GaN, Cd(Ga)–Fe(Ga) pair, charge -1, spin 5/2, about Cs symmetry, nucleus: Ga with 4 N at 1.90 to 1.95 Å, 3.24 Å from the atom with the most spin, mean of 2 alike by HSE (remark: the isotropic part lacks core polarization) => ⁶⁹Ga A-tensor eigenvalue of least magnitude 4.58 MHz, ⁶⁹Ga A-tensor eigenvalue of intermediate magnitude 5.32 MHz, largest-magnitude principal value of the ⁶⁹Ga hyperfine tensor 7.49 MHz
monoclinic Ga2O3, Ca(Ga)–In(Ga) pair, charge 0, spin 1/2, on the Ga site with 6 O at a mean 2.00 Å and the Ga site with 6 O at a mean 2.00 Å, about C1 symmetry, nucleus: Ga with 6 O at 1.93 to 2.06 Å, 2.06 Å from the atom with the most spin by HSE (remark: the isotropic part lacks core polarization) => ⁶⁹Ga A-tensor eigenvalue of least magnitude -43.7 MHz, ⁶⁹Ga A-tensor eigenvalue of intermediate magnitude -44.6 MHz, largest-magnitude principal value of the ⁶⁹Ga hyperfine tensor -45.6 MHz
GaP, Zn(Ga)–Zn(Ga) pair, charge -1, spin 1/2, about C2v symmetry, nucleus: Ga with 4 P at 2.32 to 2.37 Å, 2.32 Å from the atom with the most spin, mean of 2 alike by HSE (remark: probably depends on the cell's size; the isotropic part lacks core polarization) => ⁶⁹Ga A-tensor eigenvalue of least magnitude -37.6 MHz, ⁶⁹Ga A-tensor eigenvalue of intermediate magnitude -38.2 MHz, largest-magnitude principal value of the ⁶⁹Ga hyperfine tensor -40.4 MHz
monoclinic ZnGaInO4 (P2/m), Li(Zn)–Mg(Zn) pair, Ga and Zn ordered in rows, charge 0, spin 1/2, about C1 symmetry, nucleus: Ga with 4 O at 1.84 to 1.88 Å, 2.65 Å from the atom with the most spin by HSE (remark: the isotropic part lacks core polarization) => ⁶⁹Ga A-tensor eigenvalue of least magnitude -31.8 MHz, ⁶⁹Ga A-tensor eigenvalue of intermediate magnitude -32.2 MHz, largest-magnitude principal value of the ⁶⁹Ga hyperfine tensor -33.0 MHz